Relaxed structures from a DFT study of O2 adsorbed on Ir(111) precovered with 2.5 Me-amd per nm²

They can include metastable forms and reference structures, such as a clean host or a free molecule. Learned potentials proposed many of the starting structures, and made any amorphous part.

A slab (C16H36Ir150N8O2), relaxed in rev-vdW-DF2 with the first 100 atoms held:
212
Lattice="13.643 0 0 -6.8215 11.8152 0 0 0 30" pbc="T T F"
Ir 1.364 0.788 6
Ir 4.093 0.788 6
Ir 6.821 0.788 6
Ir 9.55 0.788 6
Ir 12.279 0.788 6
Ir 0 3.151 6
Ir 2.729 3.151 6
Ir 5.457 3.151 6
Ir 8.186 3.151 6
Ir 10.914 3.151 6
Ir -1.364 5.514 6
Ir 1.364 5.514 6
Ir 4.093 5.514 6
Ir 6.822 5.514 6
Ir 9.55 5.514 6
Ir -2.729 7.877 6
Ir 0 7.877 6
Ir 2.729 7.877 6
Ir 5.457 7.877 6
Ir 8.186 7.877 6
Ir -4.093 10.24 6
Ir -1.364 10.24 6
Ir 1.364 10.24 6
Ir 4.093 10.24 6
Ir 6.822 10.24 6
Ir 0 0 8.228
Ir 2.729 0 8.228
Ir 5.457 0 8.228
Ir 8.186 0 8.228
Ir 10.914 0 8.228
Ir -1.364 2.363 8.228
Ir 1.364 2.363 8.228
Ir 4.093 2.363 8.228
Ir 6.822 2.363 8.228
Ir 9.55 2.363 8.228
Ir -2.729 4.726 8.228
Ir 0 4.726 8.228
Ir 2.729 4.726 8.228
Ir 5.457 4.726 8.228
Ir 8.186 4.726 8.228
Ir -4.093 7.089 8.228
Ir -1.364 7.089 8.228
Ir 1.364 7.089 8.228
Ir 4.093 7.089 8.228
Ir 6.821 7.089 8.228
Ir -5.457 9.452 8.228
Ir -2.729 9.452 8.228
Ir 0 9.452 8.228
Ir 2.729 9.452 8.228
Ir 5.457 9.452 8.228
Ir 0 1.575 10.456
Ir 2.729 1.575 10.456
Ir 5.457 1.575 10.456
Ir 8.186 1.575 10.456
Ir 10.914 1.575 10.456
Ir -1.364 3.938 10.456
Ir 1.364 3.938 10.456
Ir 4.093 3.938 10.456
Ir 6.822 3.938 10.456
Ir 9.55 3.938 10.456
Ir -2.729 6.301 10.456
Ir 0 6.301 10.456
Ir 2.729 6.301 10.456
Ir 5.457 6.301 10.456
Ir 8.186 6.301 10.456
Ir -4.093 8.665 10.456
Ir -1.364 8.665 10.456
Ir 1.364 8.665 10.456
Ir 4.093 8.665 10.456
Ir 6.821 8.665 10.456
Ir -5.457 11.027 10.456
Ir -2.729 11.027 10.456
Ir 0 11.027 10.456
Ir 2.729 11.027 10.456
Ir 5.457 11.027 10.456
Ir 1.364 0.788 12.684
Ir 4.093 0.788 12.684
Ir 6.821 0.788 12.684
Ir 9.55 0.788 12.684
Ir 12.279 0.788 12.684
Ir 0 3.151 12.684
Ir 2.729 3.151 12.684
Ir 5.457 3.151 12.684
Ir 8.186 3.151 12.684
Ir 10.914 3.151 12.684
Ir -1.364 5.514 12.684
Ir 1.364 5.514 12.684
Ir 4.093 5.514 12.684
Ir 6.822 5.514 12.684
Ir 9.55 5.514 12.684
Ir -2.729 7.877 12.684
Ir 0 7.877 12.684
Ir 2.729 7.877 12.684
Ir 5.457 7.877 12.684
Ir 8.186 7.877 12.684
Ir -4.093 10.24 12.684
Ir -1.364 10.24 12.684
Ir 1.364 10.24 12.684
Ir 4.093 10.24 12.684
Ir 6.822 10.24 12.684
Ir -0.001 0.016 14.912
Ir -1.346 2.356 14.9
Ir 1.362 2.36 14.904
Ir 4.098 2.362 14.877
Ir 6.84 2.369 14.948
Ir 9.521 2.371 14.948
Ir 0.021 4.717 14.904
Ir 2.717 4.717 14.909
Ir 5.474 4.718 14.915
Ir 8.188 4.723 14.91
Ir 10.892 4.713 14.912
Ir -4.09 7.103 14.913
Ir -1.366 7.082 14.874
Ir 1.372 7.105 14.912
Ir 4.093 7.106 14.913
Ir 6.82 7.089 14.881
Ir -5.442 9.446 14.912
Ir 0.017 9.436 14.907
Ir 5.439 9.446 14.912
Ir -2.731 9.453 14.902
Ir -4.079 11.805 14.912
Ir -1.379 11.803 14.908
Ir 1.355 11.812 14.877
Ir 4.071 11.802 14.912
Ir 2.724 9.47 14.951
Ir 10.962 1.598 17.034
Ir -1.377 3.969 17.044
Ir 2.744 6.27 17.049
Ir -1.348 8.634 17.046
Ir -0.045 11.003 17.034
Ir 2.759 1.574 17.051
Ir 5.448 1.574 17.058
Ir 4.089 3.926 17.057
Ir -2.709 6.308 17.064
Ir -0.018 6.305 17.058
Ir 5.465 6.304 17.063
Ir 8.171 6.334 17.05
Ir 6.825 8.666 17.059
Ir -5.483 11.035 17.056
Ir 5.465 11.028 17.06
Ir 8.197 1.533 17.171
Ir 0.005 1.586 17.193
Ir 1.363 3.942 17.197
Ir 6.82 3.953 17.195
Ir 9.552 3.952 17.193
Ir 1.367 8.65 17.185
Ir 4.098 8.643 17.198
Ir -4.098 8.676 17.199
Ir -2.744 11.035 17.2
Ir 2.742 11.091 17.165
O 8.496 1.016 19.064
O 2.399 11.57 19.061
N 0.134 1.733 19.244
N 1.26 3.786 19.246
N 9.379 3.929 19.238
N 7.035 3.959 19.245
N 1.547 8.69 19.231
N 3.888 8.654 19.245
N -3.938 8.798 19.249
N -2.842 10.868 19.251
H 11.418 3.473 19.368
H 4.972 3.675 19.412
H 1.794 5.798 19.439
H 8.429 7.154 19.444
H 5.911 8.174 19.449
H -0.509 8.375 19.441
H 12.38 0.195 19.467
H 4.396 1.087 19.459
C 0.803 2.701 19.883
C 8.21 3.987 19.885
C 2.716 8.801 19.874
C -3.287 9.778 19.888
C 4.508 0.163 20.044
C 13.215 0.639 20.032
C 10.595 3.766 20.036
C 1.801 4.883 20.05
C 9.196 7.678 20.036
C 0.321 8.815 20.015
C 5.816 3.974 20.051
C 5.103 8.606 20.057
H 0.077 9.878 20.202
H -6.503 11.653 20.201
H 5.588 0.042 20.256
H -3.649 6.942 20.256
H 2.848 4.696 20.352
H 5.591 4.99 20.432
H 5.428 9.615 20.372
H 10.896 4.71 20.528
H 10.477 2.972 20.793
H 5.872 3.268 20.897
H 1.188 5.07 20.948
H 4.972 7.969 20.95
H 3.956 0.294 20.99
H 12.817 0.987 20.999
H 8.732 8.011 20.98
H 0.39 8.277 20.976
C 1.08 2.547 21.364
C 8.213 4.096 21.394
C 2.706 9.129 21.351
C -3.022 9.629 21.372
H 1.228 1.49 21.617
H 1.987 3.09 21.647
H -2.829 8.578 21.62
H 1.894 9.831 21.572
H 7.38 4.717 21.744
H 3.643 9.606 21.652
H -2.145 10.209 21.675
H 9.142 4.543 21.759
H 8.112 3.1 21.858
H 0.251 2.927 21.984
H 2.563 8.229 21.974
H -3.879 9.963 21.981

A slab (C16H36Ir150N8O2), relaxed in rev-vdW-DF2 with the first 100 atoms held:
212
Lattice="13.643 0 0 -6.8215 11.8152 0 0 0 30" pbc="T T F"
Ir 1.364 0.788 6
Ir 4.093 0.788 6
Ir 6.821 0.788 6
Ir 9.55 0.788 6
Ir 12.279 0.788 6
Ir 0 3.151 6
Ir 2.729 3.151 6
Ir 5.457 3.151 6
Ir 8.186 3.151 6
Ir 10.914 3.151 6
Ir -1.364 5.514 6
Ir 1.364 5.514 6
Ir 4.093 5.514 6
Ir 6.822 5.514 6
Ir 9.55 5.514 6
Ir -2.729 7.877 6
Ir 0 7.877 6
Ir 2.729 7.877 6
Ir 5.457 7.877 6
Ir 8.186 7.877 6
Ir -4.093 10.24 6
Ir -1.364 10.24 6
Ir 1.364 10.24 6
Ir 4.093 10.24 6
Ir 6.822 10.24 6
Ir 0 0 8.228
Ir 2.729 0 8.228
Ir 5.457 0 8.228
Ir 8.186 0 8.228
Ir 10.914 0 8.228
Ir -1.364 2.363 8.228
Ir 1.364 2.363 8.228
Ir 4.093 2.363 8.228
Ir 6.822 2.363 8.228
Ir 9.55 2.363 8.228
Ir -2.729 4.726 8.228
Ir 0 4.726 8.228
Ir 2.729 4.726 8.228
Ir 5.457 4.726 8.228
Ir 8.186 4.726 8.228
Ir -4.093 7.089 8.228
Ir -1.364 7.089 8.228
Ir 1.364 7.089 8.228
Ir 4.093 7.089 8.228
Ir 6.821 7.089 8.228
Ir -5.457 9.452 8.228
Ir -2.729 9.452 8.228
Ir 0 9.452 8.228
Ir 2.729 9.452 8.228
Ir 5.457 9.452 8.228
Ir 0 1.575 10.456
Ir 2.729 1.575 10.456
Ir 5.457 1.575 10.456
Ir 8.186 1.575 10.456
Ir 10.914 1.575 10.456
Ir -1.364 3.938 10.456
Ir 1.364 3.938 10.456
Ir 4.093 3.938 10.456
Ir 6.822 3.938 10.456
Ir 9.55 3.938 10.456
Ir -2.729 6.301 10.456
Ir 0 6.301 10.456
Ir 2.729 6.301 10.456
Ir 5.457 6.301 10.456
Ir 8.186 6.301 10.456
Ir -4.093 8.665 10.456
Ir -1.364 8.665 10.456
Ir 1.364 8.665 10.456
Ir 4.093 8.665 10.456
Ir 6.821 8.665 10.456
Ir -5.457 11.027 10.456
Ir -2.729 11.027 10.456
Ir 0 11.027 10.456
Ir 2.729 11.027 10.456
Ir 5.457 11.027 10.456
Ir 1.364 0.788 12.684
Ir 4.093 0.788 12.684
Ir 6.821 0.788 12.684
Ir 9.55 0.788 12.684
Ir 12.279 0.788 12.684
Ir 0 3.151 12.684
Ir 2.729 3.151 12.684
Ir 5.457 3.151 12.684
Ir 8.186 3.151 12.684
Ir 10.914 3.151 12.684
Ir -1.364 5.514 12.684
Ir 1.364 5.514 12.684
Ir 4.093 5.514 12.684
Ir 6.822 5.514 12.684
Ir 9.55 5.514 12.684
Ir -2.729 7.877 12.684
Ir 0 7.877 12.684
Ir 2.729 7.877 12.684
Ir 5.457 7.877 12.684
Ir 8.186 7.877 12.684
Ir -4.093 10.24 12.684
Ir -1.364 10.24 12.684
Ir 1.364 10.24 12.684
Ir 4.093 10.24 12.684
Ir 6.822 10.24 12.684
Ir 2.731 0.001 14.878
Ir 5.457 0.021 14.907
Ir -1.347 2.352 14.899
Ir 1.352 2.354 14.912
Ir 4.11 2.358 14.909
Ir 9.53 2.35 14.913
Ir -2.735 4.743 14.909
Ir 0.003 4.726 14.876
Ir 2.732 4.746 14.91
Ir 5.472 4.715 14.915
Ir 8.174 4.71 14.917
Ir -4.092 7.085 14.907
Ir -1.381 7.08 14.911
Ir 1.366 7.094 14.906
Ir 4.074 7.084 14.911
Ir 6.821 7.09 14.876
Ir -5.445 9.443 14.914
Ir -2.742 9.439 14.904
Ir 0.015 9.438 14.907
Ir 5.457 9.472 14.916
Ir 1.358 11.812 14.878
Ir 4.09 11.787 14.948
Ir 6.817 11.814 14.907
Ir 6.836 2.352 14.951
Ir 2.713 9.464 14.955
Ir 10.942 1.641 17.036
Ir 4.059 3.937 17.046
Ir -0.016 6.272 17.048
Ir -1.35 8.677 17.048
Ir -5.422 11.029 17.047
Ir -0.044 10.998 17.033
Ir 2.728 1.567 17.06
Ir -1.356 3.944 17.054
Ir 9.565 3.942 17.068
Ir 1.362 3.952 17.06
Ir 5.473 6.321 17.062
Ir 8.156 6.3 17.052
Ir 6.823 8.643 17.064
Ir 4.134 8.653 17.057
Ir -2.734 11.026 17.056
Ir 8.246 1.549 17.156
Ir 0.005 1.574 17.2
Ir 5.435 1.585 17.191
Ir 6.803 3.946 17.191
Ir -2.723 6.305 17.198
Ir 2.732 6.304 17.195
Ir -4.088 8.657 17.195
Ir 1.361 8.655 17.192
Ir 5.477 11.027 17.19
Ir 2.728 11.061 17.167
O 8.53 1.032 19.054
O 2.45 11.599 19.056
N 5.538 1.753 19.238
N 6.765 3.748 19.237
N 2.664 6.491 19.245
N 1.353 8.431 19.238
N -4.018 8.479 19.249
N 5.565 11.169 19.238
N -0.064 1.371 19.25
N -2.797 6.48 19.252
H 4.101 0.251 19.441
H 0.68 3.313 19.443
H -1.309 5.028 19.436
H 4.216 5.104 19.436
H 4.149 9.636 19.404
H 0.454 10.306 19.442
H -4.798 10.409 19.43
H 7.514 5.687 19.454
C 13.059 0.312 19.885
C 6.263 2.681 19.873
C -3.492 7.428 19.891
C 1.908 7.395 19.879
C 4.886 0.725 20.047
C 7.474 4.75 20.03
C -2.111 5.464 20.049
C 3.399 5.512 20.047
C 0.545 9.371 20.012
C -4.693 9.501 20.044
C 4.913 10.123 20.028
C 0.593 2.401 20.052
H 8.517 4.436 20.23
H -0.478 8.977 20.177
H 1.62 2.101 20.337
H 10.856 4.636 20.335
H 2.757 4.663 20.349
H 7.93 9.182 20.333
H 5.631 9.339 20.334
H -1.226 11.75 20.354
H 4.41 1.156 20.946
H 3.845 5.973 20.945
H 4.403 10.537 20.912
H 0.016 2.647 20.96
H 6.962 4.958 20.984
H -1.65 5.893 20.954
H 1.013 9.623 20.978
H -4.121 9.765 20.95
C 6.548 2.509 21.349
C 13.261 0.189 21.38
C 1.641 7.226 21.36
C -3.716 7.3 21.384
H 6.532 1.45 21.623
H 7.545 2.895 21.59
H 0.611 7.519 21.596
H 0.59 0.601 21.676
H 1.773 6.185 21.669
H 9.977 6.253 21.701
H 8.938 7.686 21.658
H 6.409 10.957 21.697
H 12.481 0.733 21.938
H 5.813 3.041 21.978
H -2.966 7.866 21.962
H 2.312 7.852 21.972

A slab (C16H36Ir150N8O2), relaxed in rev-vdW-DF2 with the first 100 atoms held:
212
Lattice="13.643 0 0 -6.8215 11.8152 0 0 0 30" pbc="T T F"
Ir 1.364 0.788 6
Ir 4.093 0.788 6
Ir 6.821 0.788 6
Ir 9.55 0.788 6
Ir 12.279 0.788 6
Ir 0 3.151 6
Ir 2.729 3.151 6
Ir 5.457 3.151 6
Ir 8.186 3.151 6
Ir 10.914 3.151 6
Ir -1.364 5.514 6
Ir 1.364 5.514 6
Ir 4.093 5.514 6
Ir 6.822 5.514 6
Ir 9.55 5.514 6
Ir -2.729 7.877 6
Ir 0 7.877 6
Ir 2.729 7.877 6
Ir 5.457 7.877 6
Ir 8.186 7.877 6
Ir -4.093 10.24 6
Ir -1.364 10.24 6
Ir 1.364 10.24 6
Ir 4.093 10.24 6
Ir 6.822 10.24 6
Ir 0 0 8.228
Ir 2.729 0 8.228
Ir 5.457 0 8.228
Ir 8.186 0 8.228
Ir 10.914 0 8.228
Ir -1.364 2.363 8.228
Ir 1.364 2.363 8.228
Ir 4.093 2.363 8.228
Ir 6.822 2.363 8.228
Ir 9.55 2.363 8.228
Ir -2.729 4.726 8.228
Ir 0 4.726 8.228
Ir 2.729 4.726 8.228
Ir 5.457 4.726 8.228
Ir 8.186 4.726 8.228
Ir -4.093 7.089 8.228
Ir -1.364 7.089 8.228
Ir 1.364 7.089 8.228
Ir 4.093 7.089 8.228
Ir 6.821 7.089 8.228
Ir -5.457 9.452 8.228
Ir -2.729 9.452 8.228
Ir 0 9.452 8.228
Ir 2.729 9.452 8.228
Ir 5.457 9.452 8.228
Ir 0 1.575 10.456
Ir 2.729 1.575 10.456
Ir 5.457 1.575 10.456
Ir 8.186 1.575 10.456
Ir 10.914 1.575 10.456
Ir -1.364 3.938 10.456
Ir 1.364 3.938 10.456
Ir 4.093 3.938 10.456
Ir 6.822 3.938 10.456
Ir 9.55 3.938 10.456
Ir -2.729 6.301 10.456
Ir 0 6.301 10.456
Ir 2.729 6.301 10.456
Ir 5.457 6.301 10.456
Ir 8.186 6.301 10.456
Ir -4.093 8.665 10.456
Ir -1.364 8.665 10.456
Ir 1.364 8.665 10.456
Ir 4.093 8.665 10.456
Ir 6.821 8.665 10.456
Ir -5.457 11.027 10.456
Ir -2.729 11.027 10.456
Ir 0 11.027 10.456
Ir 2.729 11.027 10.456
Ir 5.457 11.027 10.456
Ir 1.364 0.788 12.684
Ir 4.093 0.788 12.684
Ir 6.821 0.788 12.684
Ir 9.55 0.788 12.684
Ir 12.279 0.788 12.684
Ir 0 3.151 12.684
Ir 2.729 3.151 12.684
Ir 5.457 3.151 12.684
Ir 8.186 3.151 12.684
Ir 10.914 3.151 12.684
Ir -1.364 5.514 12.684
Ir 1.364 5.514 12.684
Ir 4.093 5.514 12.684
Ir 6.822 5.514 12.684
Ir 9.55 5.514 12.684
Ir -2.729 7.877 12.684
Ir 0 7.877 12.684
Ir 2.729 7.877 12.684
Ir 5.457 7.877 12.684
Ir 8.186 7.877 12.684
Ir -4.093 10.24 12.684
Ir -1.364 10.24 12.684
Ir 1.364 10.24 12.684
Ir 4.093 10.24 12.684
Ir 6.822 10.24 12.684
Ir -2.726 4.722 14.844
Ir 0.003 0.002 14.91
Ir 1.342 2.356 14.912
Ir 4.087 2.364 14.873
Ir 6.823 2.379 14.899
Ir 9.576 2.351 14.931
Ir -0.004 4.742 14.933
Ir 2.726 4.745 14.905
Ir 5.472 4.718 14.909
Ir 8.188 4.715 14.919
Ir -1.359 7.081 14.924
Ir 1.359 7.085 14.905
Ir 4.08 7.079 14.902
Ir 6.837 7.08 14.906
Ir 9.545 7.073 14.92
Ir -5.453 9.451 14.877
Ir -2.722 9.469 14.905
Ir -0.003 9.469 14.912
Ir 2.734 9.451 14.868
Ir 5.457 9.471 14.905
Ir -4.078 11.808 14.91
Ir -1.36 11.812 14.903
Ir 1.348 11.81 14.911
Ir 10.934 0.022 14.962
Ir 12.274 2.346 14.989
Ir 5.437 1.603 17.047
Ir 8.146 1.579 17.05
Ir 5.441 6.33 17.038
Ir 1.382 8.698 17.047
Ir -5.428 10.993 17.047
Ir 2.704 10.991 17.05
Ir 2.745 1.589 17.06
Ir 1.379 3.916 17.051
Ir 4.083 3.916 17.055
Ir 9.543 3.946 17.075
Ir -1.345 3.973 17.114
Ir -2.734 6.326 17.107
Ir -1.373 8.643 17.054
Ir -4.086 8.674 17.053
Ir 4.083 8.662 17.054
Ir 6.824 8.675 17.054
Ir 0.028 1.558 17.187
Ir 10.869 1.559 17.221
Ir 6.807 3.956 17.181
Ir 0.038 6.323 17.22
Ir 2.745 6.293 17.187
Ir 8.148 6.327 17.19
Ir -2.718 11.028 17.196
Ir -0.005 11.019 17.2
Ir 5.485 11.005 17.19
O 10.887 4.721 18.436
O 10.658 1.608 19.004
N -0.042 1.393 19.232
N 6.988 4.07 19.232
N 8.096 6.134 19.235
N 2.612 6.279 19.235
N 5.659 11.145 19.234
N 0.28 6.465 19.271
N -0.187 11.012 19.253
N -2.528 11.077 19.25
H 0.605 3.381 19.369
H 4.555 5.535 19.424
H 4.402 9.483 19.395
H -4.586 10.773 19.443
H 5.683 2.456 19.467
H 8.593 8.149 19.456
H 1.773 10.331 19.468
H -1.756 6.158 19.634
C 13.072 0.345 19.875
C 7.677 5.028 19.863
C 1.469 6.53 19.883
C -1.354 11.16 19.89
C 0.411 2.529 20.036
C 6.502 2.941 20.021
C 3.836 6.119 20.017
C 8.644 7.221 20.044
C 5.048 10.093 20.045
C 1.046 10.932 20.035
C -3.753 11.179 20.039
C -0.916 6.702 20.076
H -1.178 7.779 20.089
H 8.326 0.111 20.191
H 7.297 2.186 20.171
H 4.312 7.091 20.246
H 2.82 0.418 20.267
H -3.938 7.05 20.301
H 5.808 9.416 20.479
H 1.358 2.308 20.565
H -0.359 2.841 20.762
H 4.422 10.511 20.852
H 6.109 3.261 21
H 3.65 5.571 20.956
H 8.062 7.373 20.97
H 0.888 10.437 21.007
H -3.692 10.603 20.977
H -0.794 6.339 21.108
C 8.026 4.835 21.324
C 1.533 6.95 21.338
C 13.14 0.304 21.385
C -1.354 11.465 21.375
H 8.242 3.778 21.521
H 0.787 7.729 21.538
H 4.641 0.326 21.625
H 8.919 5.41 21.588
H 2.517 7.362 21.579
H 6.4 0.137 21.675
H 6.438 11.092 21.747
H 12.213 0.712 21.821
H 0.336 0.895 21.765
H 7.206 5.146 21.993
H 1.335 6.113 22.027
H -1.474 10.553 21.984

A slab (C16H36Ir150N8O2), relaxed in rev-vdW-DF2 with the first 100 atoms held:
212
Lattice="13.643 0 0 -6.8215 11.8152 0 0 0 30" pbc="T T F"
Ir 1.364 0.788 6
Ir 4.093 0.788 6
Ir 6.821 0.788 6
Ir 9.55 0.788 6
Ir 12.279 0.788 6
Ir 0 3.151 6
Ir 2.729 3.151 6
Ir 5.457 3.151 6
Ir 8.186 3.151 6
Ir 10.914 3.151 6
Ir -1.364 5.514 6
Ir 1.364 5.514 6
Ir 4.093 5.514 6
Ir 6.822 5.514 6
Ir 9.55 5.514 6
Ir -2.729 7.877 6
Ir 0 7.877 6
Ir 2.729 7.877 6
Ir 5.457 7.877 6
Ir 8.186 7.877 6
Ir -4.093 10.24 6
Ir -1.364 10.24 6
Ir 1.364 10.24 6
Ir 4.093 10.24 6
Ir 6.822 10.24 6
Ir 0 0 8.228
Ir 2.729 0 8.228
Ir 5.457 0 8.228
Ir 8.186 0 8.228
Ir 10.914 0 8.228
Ir -1.364 2.363 8.228
Ir 1.364 2.363 8.228
Ir 4.093 2.363 8.228
Ir 6.822 2.363 8.228
Ir 9.55 2.363 8.228
Ir -2.729 4.726 8.228
Ir 0 4.726 8.228
Ir 2.729 4.726 8.228
Ir 5.457 4.726 8.228
Ir 8.186 4.726 8.228
Ir -4.093 7.089 8.228
Ir -1.364 7.089 8.228
Ir 1.364 7.089 8.228
Ir 4.093 7.089 8.228
Ir 6.821 7.089 8.228
Ir -5.457 9.452 8.228
Ir -2.729 9.452 8.228
Ir 0 9.452 8.228
Ir 2.729 9.452 8.228
Ir 5.457 9.452 8.228
Ir 0 1.575 10.456
Ir 2.729 1.575 10.456
Ir 5.457 1.575 10.456
Ir 8.186 1.575 10.456
Ir 10.914 1.575 10.456
Ir -1.364 3.938 10.456
Ir 1.364 3.938 10.456
Ir 4.093 3.938 10.456
Ir 6.822 3.938 10.456
Ir 9.55 3.938 10.456
Ir -2.729 6.301 10.456
Ir 0 6.301 10.456
Ir 2.729 6.301 10.456
Ir 5.457 6.301 10.456
Ir 8.186 6.301 10.456
Ir -4.093 8.665 10.456
Ir -1.364 8.665 10.456
Ir 1.364 8.665 10.456
Ir 4.093 8.665 10.456
Ir 6.821 8.665 10.456
Ir -5.457 11.027 10.456
Ir -2.729 11.027 10.456
Ir 0 11.027 10.456
Ir 2.729 11.027 10.456
Ir 5.457 11.027 10.456
Ir 1.364 0.788 12.684
Ir 4.093 0.788 12.684
Ir 6.821 0.788 12.684
Ir 9.55 0.788 12.684
Ir 12.279 0.788 12.684
Ir 0 3.151 12.684
Ir 2.729 3.151 12.684
Ir 5.457 3.151 12.684
Ir 8.186 3.151 12.684
Ir 10.914 3.151 12.684
Ir -1.364 5.514 12.684
Ir 1.364 5.514 12.684
Ir 4.093 5.514 12.684
Ir 6.822 5.514 12.684
Ir 9.55 5.514 12.684
Ir -2.729 7.877 12.684
Ir 0 7.877 12.684
Ir 2.729 7.877 12.684
Ir 5.457 7.877 12.684
Ir 8.186 7.877 12.684
Ir -4.093 10.24 12.684
Ir -1.364 10.24 12.684
Ir 1.364 10.24 12.684
Ir 4.093 10.24 12.684
Ir 6.822 10.24 12.684
Ir 2.722 0.027 14.914
Ir 5.453 0.004 14.875
Ir 1.366 2.368 14.901
Ir 4.08 2.361 14.907
Ir 12.266 2.351 14.899
Ir 0.024 4.716 14.903
Ir 2.717 4.739 14.945
Ir 5.475 4.713 14.915
Ir 8.187 4.718 14.911
Ir 10.909 4.721 14.874
Ir -1.365 7.085 14.878
Ir 1.37 7.087 14.917
Ir 4.082 7.084 14.909
Ir 6.839 7.079 14.908
Ir 9.534 7.075 14.915
Ir 0.013 9.435 14.9
Ir -2.735 9.452 14.873
Ir 5.45 9.469 14.909
Ir 8.183 9.454 14.882
Ir 1.358 11.808 14.88
Ir 6.802 11.805 14.91
Ir 9.54 2.336 14.959
Ir 6.846 2.371 14.956
Ir 2.71 9.46 14.95
Ir 4.07 11.797 14.955
Ir 0.021 1.574 17.033
Ir 4.113 3.941 17.048
Ir -1.368 3.965 17.043
Ir -0.075 11.005 17.027
Ir 5.455 1.549 17.055
Ir 9.588 3.955 17.056
Ir -2.716 6.294 17.069
Ir -0.051 6.295 17.054
Ir 5.457 6.331 17.05
Ir -4.088 8.682 17.061
Ir -1.397 8.652 17.056
Ir 4.127 8.668 17.053
Ir 6.834 8.67 17.057
Ir -5.451 11.014 17.066
Ir -2.733 11.008 17.062
Ir 8.196 1.538 17.178
Ir 2.739 1.577 17.192
Ir 10.981 1.621 17.173
Ir 1.368 3.934 17.188
Ir 6.813 3.954 17.189
Ir 2.751 6.33 17.188
Ir 8.182 6.307 17.201
Ir 1.342 8.641 17.178
Ir 2.695 11.028 17.164
Ir 5.48 11.038 17.198
O 2.295 11.469 19.047
O 8.392 0.922 19.063
N 11.211 1.522 19.218
N 2.615 1.74 19.248
N 1.314 3.688 19.237
N 6.911 4.108 19.241
N 8.143 6.1 19.25
N 2.832 6.612 19.234
N 1.34 8.407 19.222
N 5.36 11.205 19.24
H 5.418 2.661 19.426
H 10.827 3.567 19.429
H 0.407 5.561 19.443
H 4.118 0.308 19.492
H 3.868 4.817 19.469
H 8.896 8.038 19.465
H -0.641 8.991 19.526
H 6.592 9.534 19.467
C 11.579 0.407 19.864
C 1.829 2.626 19.871
C 7.627 5.039 19.883
C 2.193 7.604 19.866
H 0.558 10.252 19.925
C 3.251 0.694 20.047
C 10.728 2.645 20.022
C 6.223 3.091 20.041
C 0.508 4.628 20.014
C 3.761 5.779 19.992
H 4.769 6.237 20.045
C 8.846 7.105 20.045
C 0.351 9.171 19.981
C 5.821 10.072 20.038
H -0.514 4.243 20.184
H 5 9.356 20.234
H -4.253 11.655 20.216
H 6.896 2.264 20.323
H 9.662 2.518 20.277
H -3.754 6.8 20.255
H 11.317 2.769 20.946
H 5.762 3.525 20.944
H 3.611 1.079 21.016
H 0.974 4.865 20.985
H 3.394 5.574 21.012
H 8.325 7.318 20.992
H 0.296 8.852 21.032
H 6.267 10.395 20.993
C 11.281 0.288 21.343
C 1.481 2.403 21.328
C 2.483 7.853 21.333
C 7.882 4.879 21.367
H 0.472 2.774 21.543
H 3.549 7.689 21.535
H 10.376 0.854 21.592
H 1.506 1.336 21.574
H 8.883 5.245 21.625
H 2.249 8.889 21.599
H 4.278 11.058 21.612
H 7.823 3.827 21.663
H 12.108 0.663 21.969
H 2.18 2.922 22.005
H 7.153 5.444 21.973
H 1.912 7.184 21.998
